DFT results

According to r²SCAN, the Rh_Zr defect in baddeleyite (zirconia) (net spin 1 μB at charge -4 and 0 μB at charge -5, in a metastable form at charge -4) (remark: one charge is never the lowest (negative U); it has rearranged away from the named sites; a lower electronic state was found; one vibration describes it poorly; such values missed their lab check) has an electron–phonon coupling strength (Huang–Rhys factor) in charge state -4, from the geometry of charge state -5 of 54, a 1D effective phonon energy ħΩ, charge -4, -4/-5 CCD of 15 meV, an electron–phonon coupling strength (Huang–Rhys factor) in charge state -5, from the geometry of charge state -4 of 68 and a 1D effective phonon energy ħΩ, charge -5, -4/-5 CCD of 19 meV.
At the r²SCAN level, the F_O defect in α-quartz silica (P3₂21, trigonal) (net spin 0 μB at charge +1 and 1 μB at charge 0) (remark: one charge is never the lowest (negative U); one vibration describes it poorly; from an extrapolated curve; such values missed their lab check) shows an electron–phonon coupling strength (Huang–Rhys factor) in charge state 0, from the geometry of charge state +1 of 87.
At the HISS level, the Oᵢ defect in monoclinic hafnium oxide (P2₁/c, monoclinic) (net spin 0 μB at charge 0 and 1 μB at charge -1) (remark: a lower electronic state was found; one charge is never the lowest (negative U); one vibration describes it poorly; from an extrapolated curve; such values missed their lab check) shows an electron–phonon coupling strength (Huang–Rhys factor) in charge state -1, from the geometry of charge state 0 of 150.
At the HSE06 level, the Cᵢ defect in sapphire (alumina) (net spin 1 μB at charge +1 and 0 μB at charge 0, in a metastable form at charge 0) (remark: one charge is never the lowest (negative U); one vibration describes it poorly; such values missed their lab check) shows an electron–phonon coupling strength (Huang–Rhys factor) in charge state +1, from the geometry of charge state 0 of 24, a 1D effective phonon energy ħΩ, charge +1, +1/0 CCD of 88 meV, an electron–phonon coupling strength (Huang–Rhys factor) in charge state 0, from the geometry of charge state +1 of 44, a 1D effective phonon energy ħΩ, charge 0, +1/0 CCD of 64 meV, an emission bandwidth at 0 K for electron capture by a center of charge +1 of 0.53 eV and an emission FWHM at 0 K for hole capture in charge state 0 of 0.56 eV.
According to r²SCAN, the Sn_Si defect in disilicon dinitride oxide (Cmc2₁, orthorhombic) (net spin 1 μB at charge -1 and 0 μB at charge -2) (remark: one charge is never the lowest (negative U); one vibration describes it poorly; such values missed their lab check) has an electron–phonon coupling strength (Huang–Rhys factor) in charge state -1, from the geometry of charge state -2 of 62, a 1D effective phonon energy ħΩ, charge -1, -1/-2 CCD of 28 meV, an electron–phonon coupling strength (Huang–Rhys factor) in charge state -2, from the geometry of charge state -1 of 35, a 1D effective phonon energy ħΩ, charge -2, -1/-2 CCD of 47 meV and an emission FWHM at 0 K for hole capture in charge state -2 of 0.54 eV.
At the HISS level, the B_Si-Hᵢ associate in β-silicon nitride (net spin 1 μB at charge -1 and 0 μB at charge -2, in a metastable form at charge -2) (remark: one charge is never the lowest (negative U); it has rearranged away from the named sites; the pair isn't bound at some charges; one vibration describes it poorly; such values missed their lab check) shows an electron–phonon coupling strength (Huang–Rhys factor) in charge state -1, from the geometry of charge state -2 of 41, a 1D effective phonon energy ħΩ, charge -1, -1/-2 CCD of 56 meV, an electron–phonon coupling strength (Huang–Rhys factor) in charge state -2, from the geometry of charge state -1 of 16, a 1D effective phonon energy ħΩ, charge -2, -1/-2 CCD of 107 meV, an emission bandwidth at 0 K for electron capture by a center of charge -1 of 0.47 eV and an emission FWHM at 0 K for hole capture in charge state -2 of 0.68 eV.
According to DD-r²SCAN, the Se_O defect in IGZO (P2/m, monoclinic) (with its cations ordered, on the O site with 2 Ga + 2 Zn neighbours at a mean 2.03 Å, net spin 0 μB at charge +2 and 1 μB at charge +1) (remark: one charge is never the lowest (negative U); one vibration describes it poorly; from an extrapolated curve; such values missed their lab check) has an electron–phonon coupling strength (Huang–Rhys factor) in charge state +1, from the geometry of charge state +2 of 130.
According to DD-r²SCAN, the Agᵢ defect in 4H-silicon carbide (net spin 0 μB at charge +1 and 1 μB at charge 0) (remark: one charge is never the lowest (negative U); one vibration describes it poorly; from an extrapolated curve; such values missed their lab check) has an electron–phonon coupling strength (Huang–Rhys factor) in charge state 0, from the geometry of charge state +1 of 67.